Computed values

We ran LAK ΔSCF on r2SCAN geometries on an O atom (neighbours Ga at 1.82 Å (which has 4 O), Zn at 1.96 Å (4 O), In at 2.05 Å (5 O); 3.49 Å from the defect) at an O vacancy holding one H (charge +1; as H on metal; the missing O was bonded to 1 Ga and 2 Zn; nearest metals Ga at 1.7 Å, Zn at 1.8 Å, Zn at 2.4 Å, Zn at 3.3 Å and Zn at 3.4 Å) in amorphous InGaZnO4 with a low mass density of 5.53 g cm⁻³ (remark: not checked against measurements; a learned potential made the glass; without the cell's charged background, about 0.2 eV higher per unit of positive charge) and found that its core-level O 1s binding-energy shift (relative to its element's mean in the defect-free film) is -0.03 eV.